rev-vdW-DF2//r²SCAN+rVV10 gives the reaction O-H* + Hf(NEtMe)4 → O-Hf(NEtMe)3* + HNEtMe (first ligand exchange) on hydroxylated monoclinic HfO<sub>2</sub>(-111) surface with terminal and bridging OH densities of 2.3 and 2.3 nm⁻², respectively (1.31 nm² cell) (remark: r2SCAN+rVV10 missed its lab check on barriers; a lower path may exist) an activation barrier relative to the adsorbed state of 0.17 eV, an E<sub>TS</sub> − E(separated reactants) of -1.75 eV and an energy barrier of the reverse surface reaction, from adsorbed products of 0.76 eV.
ωB97M-V//r²SCAN+rVV10 gives the etch step (*Si)2SiF2 + HCl(g) → (*Si)SiClF2 + *SiH (HCl breaking the Si-Si back bond; once the site has reacted with 1 HF) on mono-H-terminated Si(111), one H per top-layer Si (1.15 nm² cell) (remark: r2SCAN+rVV10 missed its lab check on barriers) an activation barrier relative to the adsorbed state of 1.74 eV, an E<sub>TS</sub> − E<sub>separated</sub> reactants of 1.54 eV and an E<sub>a</sub>,rev of 2.34 eV.
rev-vdW-DF2//r²SCAN+rVV10 predicts that the etch step (*O)3Ge(OH) + HF(g) → (*O)3GeF + H2O(g) (HF replacing OH; Ge in place of the reacting Si atom) on SiO<sub>2</sub>(101) surface in the α-cristobalite phase with a silanol number of 4.9 OH/nm² (single silanols) (1.63 nm² cell) (remark: r2SCAN+rVV10 missed its lab check on barriers) has an activation barrier relative to the adsorbed reactants of 0.85 eV, an energy of the transition state with respect to the infinitely separated reactants of 0.26 eV and a backward activation energy E<sub>a</sub>,b (adsorbed products as reference) of 0.99 eV.
HSE06-D3(BJ)//r²SCAN+rVV10 gives the reaction SiMe3(NMe2) → SiMe3* + NMe2* (dissociative adsorption) on bare MgO(100) (1.41 nm² cell) (remark: r2SCAN+rVV10 missed its lab check on barriers; the saddle covers only part of the step) an activation barrier relative to the adsorbed state of 1.26 eV, an E<sub>TS</sub> − E(separated reactants) of 0.13 eV, a reverse reaction barrier measured from an intermediate of 0.31 eV and an overall energy barrier (largest rise from any state to a later one) of 1.26 eV.
r²SCAN on r²SCAN+rVV10 geometries predicts that the reaction Si-O + NH3 → Si-NH2 + H-O of one molecule with one Si-O bond in fluorine-doped silicate glass (SiOF) with 7 at% F (Si<sub>36</sub>F<sub>8</sub>O<sub>68</sub> supercell) (at one 1.63 Å bond picked for a low transition state and for a low product, with the attacked Si bonded to 4 O, and the leaving O to 2 Si at an angle of 123° to the bond) (remark: barely checked against measurements; the glass is a bond-switching model; other bonds change too; probably about 0.2 eV too low, to judge by coupled cluster on molecules; includes the molecule's move from another atom, where it may react more easily) has a barrier to reaction from the molecule's energetically most favourable state beside the bond of 0.84 eV.
r²SCAN+rVV10 predicts that the reaction C2H5O* + H2O → EtOH + OH* at a full inhibitor layer of ethanol (bound by EtOH → C2H5O* + ½ H2; 6.7 per nm²) on bare TiN(100) (1.78 nm² cell) (remark: this method missed its lab check on layers' densities and losses; the reference surface relaxed to a lower form) has an activation energy from the adsorbed state of 0.19 eV, an energy of the transition state with respect to the separated reactants of -0.88 eV, a reaction energy to the adsorbed products, relative to the separated reactants of -0.89 eV, a reaction energy including product desorption, relative to the separated reactants of 0.51 eV and an energy required to desorb the gaseous product of 1.40 eV.
RPBE//r²SCAN+rVV10 predicts that the reaction Mo(PhEt)2 → C16H19Mo* + H* (by C-H scission; Mo(PhEt)2 = bis(ethylbenzene)molybdenum) on bare Pt(111) surface (1.07 nm² cell) (remark: r2SCAN+rVV10 missed its lab check on barriers; crowded by its periodic images; the adsorbed molecule has a nearly broken bond) has an activation energy from the adsorbed state of 1.18 eV.
rev-vdW-DF2//r²SCAN+rVV10 gives the etch step (*N)2(*NH)SiF + H2O(g) → (*N)2SiF(OH)···*NH2 (H2O adding across the Si-N back bond (to *NH)) on β-Si<sub>3</sub>N<sub>4</sub>(0001) with surface densities of 6.0 NH<sub>2</sub>/nm² and 6.0 NH/nm² (1.50 nm² cell) (remark: r2SCAN+rVV10 missed its lab check on barriers) an activation barrier relative to the adsorbed state of 1.65 eV, an E<sub>TS</sub> − E<sub>separated</sub> reactants of 1.24 eV and an E<sub>a</sub>,rev of 0.63 eV.